- NiAs-type MgSe in P63/mmc: optB88-vdW VRH shear modulus G 34.90 GPa, VRH-averaged elastic modulus E 88.43 GPa, elastic stiffness coefficient c11 110.9 GPa, elastic stiffness coefficient c12 46.04 GPa, elastic stiffness coefficient c13 27.68 GPa